DFT results

r²SCAN gives Ir1 Mg6 Pd2 (space group #164) an electric field gradient (EFG) Vzz at palladium nuclei of -1.78 ×10²¹ V/m², an asymmetry parameter η of the Pd EFG tensor of 0.00, a Pd quadrupolar coupling constant CQ (absolute value) of 28.4 MHz and a frequency of the uppermost Pd NQR line of 8.52 MHz.

r²SCAN gives Al3 Ta3 Ti2 (space group #47) an electric field gradient (EFG) Vzz at titanium nuclei of -3.41 ×10²¹ V/m², an asymmetry parameter η of the Ti EFG tensor of 0.86, a Ti quadrupolar coupling constant CQ (absolute value) of 20.3 MHz and a frequency of the uppermost Ti NQR line of 4.01 MHz.

r2SCAN+rVV10 predicts that C8H9F8N4NiP (space group #129) has an electric field gradient (EFG) Vzz at nickel nuclei of 8.57 ×10²¹ V/m², an asymmetry parameter η of the Ni EFG tensor of 0.00, a Ni quadrupolar coupling constant CQ (absolute value) of 33.6 MHz, a frequency of the uppermost Ni NQR line of 16.8 MHz, an electric field gradient (EFG) Vzz at carbon nuclei of 3.07 ×10²¹ V/m² and an asymmetry parameter η of the C EFG tensor of 0.87.

r²SCAN gives Mg1 Pt1 Sr2 (space group #63) an electric field gradient (EFG) Vzz at strontium nuclei of 4.15 ×10²¹ V/m², an asymmetry parameter η of the Sr EFG tensor of 0.09, a Sr quadrupolar coupling constant CQ (absolute value) of 30.6 MHz, a frequency of the uppermost Sr NQR line of 5.10 MHz, an electric field gradient (EFG) Vzz at magnesium nuclei of 1.07 ×10²¹ V/m² and an asymmetry parameter η of the Mg EFG tensor of 0.88.

r²SCAN predicts that Ni1 Rh5 V6 (space group #71) has an electric field gradient (EFG) Vzz at nickel nuclei of 0.42 ×10²¹ V/m², an asymmetry parameter η of the Ni EFG tensor of 0.15, a Ni quadrupolar coupling constant CQ (absolute value) of 1.65 MHz and a frequency of the uppermost Ni NQR line of 0.830 MHz.

r2SCAN+U gives B5 Ce1 O10 Zn1 (space group #14) an electric field gradient (EFG) Vzz at zinc nuclei of 5.68 ×10²¹ V/m², an asymmetry parameter η of the Zn EFG tensor of 0.32, a Zn quadrupolar coupling constant CQ (absolute value) of 16.8 MHz and a frequency of the uppermost Zn NQR line of 4.93 MHz.

r²SCAN predicts that Au1 Ga1 La2 Rh1 (space group #11) has an electric field gradient (EFG) Vzz at rhodium nuclei of -15.1 ×10²¹ V/m², an asymmetry parameter η of the Rh EFG tensor of 0.55, an electric field gradient (EFG) Vzz at gallium nuclei of -8.29 ×10²¹ V/m², an asymmetry parameter η of the Ga EFG tensor of 0.33, a Ga quadrupolar coupling constant CQ (absolute value) of 34.3 MHz and a frequency of the uppermost Ga NQR line of 17.5 MHz.

r2SCAN+rVV10 predicts that Cu1 La1 S1 Te1 (space group #166) has an electric field gradient (EFG) Vzz at lanthanum nuclei of 5.52 ×10²¹ V/m², an asymmetry parameter η of the La EFG tensor of 0.00, a La quadrupolar coupling constant CQ (absolute value) of 27.5 MHz, a frequency of the uppermost La NQR line of 5.89 MHz, an electric field gradient (EFG) Vzz at copper nuclei of -0.21 ×10²¹ V/m² and an asymmetry parameter η of the Cu EFG tensor of 0.00.

r²SCAN gives BaFe2Al9 (space group P6/mmm) an electric field gradient (EFG) Vzz at barium nuclei of -0.88 ×10²¹ V/m², an asymmetry parameter η of the Ba EFG tensor of 0.00, a Ba quadrupolar coupling constant CQ (absolute value) of 5.04 MHz, a frequency of the uppermost Ba NQR line of 2.52 MHz, an electric field gradient (EFG) Vzz at iron nuclei of 2.05 ×10²¹ V/m² and an asymmetry parameter η of the Fe EFG tensor of 0.00.

r2SCAN+rVV10 predicts that RbSnSeS2 (space group P-1) has an electric field gradient (EFG) Vzz at rubidium nuclei of 2.29 ×10²¹ V/m², an asymmetry parameter η of the Rb EFG tensor of 0.29, a Rb quadrupolar coupling constant CQ (absolute value) of 7.41 MHz, a frequency of the uppermost Rb NQR line of 3.76 MHz, an electric field gradient (EFG) Vzz at tin nuclei of -5.64 ×10²¹ V/m² and an asymmetry parameter η of the Sn EFG tensor of 0.39.

r2SCAN+rVV10 predicts that C7H8O2S (space group P-1) has an electric field gradient (EFG) Vzz at sulfur nuclei of 16.2 ×10²¹ V/m², an asymmetry parameter η of the S EFG tensor of 0.58, a S quadrupolar coupling constant CQ (absolute value) of 27.2 MHz and a frequency of the uppermost S NQR line of 14.4 MHz.

r²SCAN gives La2 Li1 S5 Th1 (space group #36) an electric field gradient (EFG) Vzz at lithium nuclei of 0.14 ×10²¹ V/m², an asymmetry parameter η of the Li EFG tensor of 0.07, a Li quadrupolar coupling constant CQ (absolute value) of 0.133 MHz, a frequency of the uppermost Li NQR line of 0.067 MHz, an electric field gradient (EFG) Vzz at thorium nuclei of 9.67 ×10²¹ V/m² and an asymmetry parameter η of the Th EFG tensor of 0.84.